corundum (Al2O3), As interstitial, defect charge of +3 by PBEsol => arsenic–oxygen distance for the 3 closest oxygen neighbors 1.79 Å, spring constant along the As–O axis for each of the 3 nearest O atoms 18.6 eV/Å²
freestanding (011)-oriented ZrO2 thin film 8 cation layers thick, cut from the ferroelectric orthorhombic Pca2_1 phase, polar axis: c, positive face: 1 × (O → N) per cell, negative face: 1 × (O → F) per cell, cell area: 38 Å² by r2SCAN+rVV10 (remark: not checked against measurements) => cation layer 7–8 spacing (numbering from the +P face) 1.618 Å
surface reaction SiH2OCH3_ads → CH3O_ads + SiH2_ads on NbSi2(10-12), Si termination by rev-vdW-DF2 (remark: not checked against measurements; the surface itself rearranges) => reaction energy for separately adsorbed reactants and products -0.29 eV
CoSi2 [Fm-3m], freestanding 0.71 nm (100) film, 5 atomic layers, Si-terminated on both sides, ordered F adlayer of 7.1 atoms/nm² on the top surface, T = 300 K, transport along [011] by RPBE on rescaled r2SCAN geometries (remark: not checked against measurements) => ballistic conductance per unit width 7.23 G₀/nm, ballistic Landauer conductance per cross-sectional area G/A 0.780 ×10¹⁵ S/m², bulk-normalized ballistic conductance per area 0.997, σ/σ_bulk (same constant τ) 0.759, ballistic conductance ratio G/G_clean (same crystallographic direction) 1.17
magnesium- and titanium-codoped wurtzite Al0.67Sc0.33N, with 2.08% and 2.08% of cation sites occupied, respectively, cell relaxed to zero stress, single Al30Sc16TiMgN48 SQS, lowest-energy polarization inversion path found with no imposed uniformity, 48 f.u. by r²SCAN (remark: not checked against measurements) => ΔE_sw (switching barrier) 68.7 meV per formula unit
CH2OH on Hf/N-terminated HfN(100) by r2SCAN+rVV10//rev-vdW-DF2 (remark: the same calculation in rev-vdW-DF2 missed its lab check; the program warned about an electronic state) => E_form (ref. CH4(g), H2O(g), H2(g)) 0.29 eV
reaction HF + Si(OH)3(OAl(OH)2(H2O)) → Si(OH)4 + AlF(OH)2(H2O) in aqueous solution, 1 mol dm⁻³ in pure water, undissociated forms, no explicit solvent by ωB97M-V/C-PCM//B3LYP-D4 (remark: checked against only a few measurements) => Gibbs free energy change for the reaction at 25 °C -31.5 kJ mol⁻¹
atomic O adsorbed on Si-terminated ZrSi2(021) (axes c < a < b) by rev-vdW-DF2 => smallest bond length between O of the adsorbate and Si of the surface 1.71 Å, smallest bond length between O of the adsorbate and Zr of the surface 2.24 Å
Hf0.5Zr0.5O2 (Pca2₁) doped with Ce at 9.38% of the cation sublattice, zero stress, single Zr15Hf14Ce3O64 SQS, single domain, axis 1 ∥ long axis, axis 3 ∥ P (fluorite reference) by r2SCAN+rVV10 (remark: not checked against measurements) => C44 87 GPa, C55 86 GPa, C66 122 GPa
SiH3N(C(CH3)(NCH(CH3)2))(CH(CH3)2)* → iPr-amd* + SiH3* on the Co/Si-terminated CoSi(100) surface, iPr-amd: N,N'-diisopropylacetamidinate by rev-vdW-DF2 (remark: a lower path, on which other bonds change too, may exist; it probably has a faster way to split) => N-Si bond length in the transition state (breaking bond) 2.77 Å, magnitude of the TS imaginary frequency with the slab atoms held fixed 88 cm^-1, total net Bader charge of the adsorbed species in the TS geometry -0.63 e, ZPE(TS) − ZPE(reactant state) -0.11 eV
otherwise bare Si0.5Ge0.5(001)-2×1 surface, biaxially strained by −2.0% to match the in-plane lattice of Si, reaction Ge2H5* → GeH2* + GeH3* (decomposition of an adsorbed fragment; the group's GeH3 moves to a surface Si atom that is two bonds from its site, and its Ge atom bonds to a surface Si atom that is bonded to its site) at the two atoms of one dimer (Si-Ge2H5 and Si-H), 2.36 nm² supercell by r2SCAN+rVV10 (remark: not checked against measurements; one random arrangement of the alloy) => reaction energy for forming the product at the most favorable site found -0.56 eV
oxygen interstitial (O_i) in low-density amorphous InGaZnO4, density 5.24 g/cc, charge state -1, O–Zn bond length 2.02 Å, O–In bond lengths 2.28 and 2.46 Å by r²SCAN (remark: a learned potential made the glass) => AIM charge q(O) of that atom -0.79 e
Os2Al3 [I4/mmm], randomly placed Os vacancies, 6.0 per 100 lattice sites, or 15% of the Os sites, atoms at rest, averaged over directions by LDA + Kubo-Greenwood on PBEsol geometries (remark: not checked against measurements; spin-orbit coupling, which is left out, would probably raise it) => residual resistivity ρ_0 155 μΩ-cm, residual resistivity per unit defect concentration 26 μΩ cm per % of sites
atomic H adsorbed on graphite(0001), coverage 0.77 per nm² by r2SCAN+rVV10 => shortest H_ads–C_surf bond distance 1.12 Å
AlN, Ti substitutional on Al, lowest-energy configuration for each charge state by HSE06 (remark: not checked against measurements) => (0/+) charge transition level above the VBM 3.55 eV, pressure derivative of the (+1/0) level position above the valence-band maximum 13 meV/GPa, rate of change with pressure of E_C − E_T for the (+1/0) level 30 meV/GPa
the reaction Al(C2H5)2F* → Al(C2H5)2* + F* on Al/Ir-terminated IrAl(110) by rev-vdW-DF2 => Al-F bond length in the transition state (breaking bond) 3.01 Å, magnitude of the TS imaginary frequency with the slab atoms held fixed 70 cm^-1, total net Bader charge of the adsorbed species in the TS geometry -0.21 e, ZPE(TS) − ZPE(reactant state) -0.07 eV
the reaction CH3C(CH3)N* → CH3C(CH2)N* + H* on Si-terminated NiSi2(111) by harmonic transition-state theory on optB88-vdW//rev-vdW-DF2 (remark: the same calculation in rev-vdW-DF2 missed its lab check on barriers) => log10(k_f/s⁻¹) at 200 °C 0.9, log10(k_f/s⁻¹) at 300 °C 2.8, log10(k_f/s⁻¹) at 400 °C 4.1, log10 of the reverse rate constant in s⁻¹ at 300 °C, per site at unit coverages 3.9
CH2N(a) → CH2(a) + N(a) on the Ru(0001) facet by RPBE//rev-vdW-DF2 (remark: not checked against measurements) => reaction energy for separately adsorbed reactants and products -0.30 eV
the aqueous oxidation of the Si-Si bond of SiH2(OH)-Si(GeH3)3 (a cluster model of SiGe) by peracetic acid, 3 further explicit waters, etchant at 1 mol/L, multistep oxidation by r2SCAN-D4/SMD//B3LYP-D4 (remark: this method missed its lab check; the change with temperature is unreliable) => lg(k/s⁻¹) per bond from Eyring theory at 80 °C and c(etchant) = 1 mol/L 2.2
aqueous cleavage of the Sn-O bond of Sn(OH)3-OIn(OH)2(H2O) (a cluster model of an oxide of In, Ga, Zn or Sn, such as IGZO or ITO) by OH⁻, extra explicit H2O: 3, etchant: 1 mol/L, reaction type: hydrolysis by ωB97M-V/SMD//B3LYP-D4 (remark: this method missed its lab check; the change with temperature is unreliable; the metal has fewer neighbors than in many solids, so may react far more easily than its film; the metal may hold too few waters; ωB97M-V's barriers on metals are below measured ones; forms with a further bridge, which can be much lower, were left out) => free energy of activation ΔG_act (80 °C, max. rise from reactants or any prior minimum) 40.1 kJ mol⁻¹, lg(k/s⁻¹) per bond from Eyring theory at 80 °C and c(etchant) = 1 mol/L 6.9
Ta(NMe2)5 adsorbed on Si(100)-(2×1), with one NH2 and one H on each dimer, and every NH2 on the same side of the row, molecular adsorbate, areal density 0.85 nm⁻² by HSE06-D3//r2SCAN+rVV10 (remark: not checked against measurements) => adsorption energy E_ads (negative = exothermic) -0.77 eV
indium zinc oxide (amorphous, 1 In per 5 Zn), O atom (bonded to 1 In and 4 Zn; to 1 In and 3 Zn without the defect; 3.99 Å from the defect) at interstitial H (charge -1; as H on metal; nearest metals Zn at 1.6 Å, Zn at 1.9 Å, Zn at 2.4 Å, Zn at 2.4 Å and Zn at 2.9 Å) by HSE06 on r2SCAN geometries (remark: such values missed their lab check; a learned potential made the glass; usually not the lowest form at this charge) => C_Q (e²qQ/h) of ¹⁷O 2.23 MHz
gas-phase dissociative ionization e⁻ + Ni(CO)2(NMe3) → Ni(CO)(NMe3) + CO⁺ + 2 e⁻ by PBE0-D3(BJ)//ωB97X-D3(BJ) (remark: not checked against measurements) => E_th (thermochemical, 0 K) 15.27 eV
addition of neutral HF to [TaF4(OH)(H2O)] yielding [TaF5(H2O)2] in aqueous medium by PBE0-D3(BJ)/SMD//B3LYP-D4 with 12 explicit outer waters (remark: not checked against measurements, and ωB97M-V/SMD's mean absolute error on binding constants is 1.8 log units) => log K at 25 °C -2.5